DFT results

Calculations on 4-atom palladium cluster on an unsupported MoS2 monolayer with one out of 16 upper-layer S atoms missing (unreacted with the surface) with r2SCAN+rVV10 (remark: this method missed its lab check; the flat form isn't level) yield a flat-lying to heaped or upright conversion energy of 0.61 eV.

With rev-vdW-DF2, we obtain for Ni on one Si site 0.3 Å below the Si-terminated C49-TiSi2(021) surface (lattice constants in the order a < c < b) (remark: this method missed its lab check on pure metals; the real surface would probably be partly covered by its own adatoms) a ΔE_subst with ferromagnetic Ni(s) as source and Si(s) as sink of 0.32 eV and an impurity segregation energy, E(this site) − E(same site type 5.1 Å deep) of 0.15 eV.

Calculations on the band of the symmetric C-H stretch of CH3 bonded to Si (3 modes per cell) at the reacting site after the step O-H* + SiMe3(NMe2) → O-SiMe3* + HNMe2 on hydroxylated (1-102) face of α-Al2O3 with 4.1 singly coordinated and 4.1 multiply coordinated OH groups per nm² (simulation cell of 1.2 nm²) with PBEsol (remark: such values missed their lab check in r2SCAN+rVV10; the product may have lower forms) yield a harmonic freq. (intensity-weighted avg.) of 2907 1/cm.

With LAK + Boltzmann transport with a constant mean free path, we obtain for TaS3 [C2/m] (crystal structure from r²SCAN, cell edges b, c, a in order of increasing length) (remark: the same calculation in r2SCAN missed its lab check; without dispersion, so weakly bound layers or chains may lie too far apart; the mean Hall coefficient's sign depends on the scattering that is assumed; may not be converged; so anisotropic that a polycrystal's value can lie far from the mean; numerically unsure, as it hardly conducts in one direction) a 295 K ordinary Hall coeff. (low field, avg. over directions, − for electrons, + for holes) of -15.4 ×10⁻¹⁰ m³/C.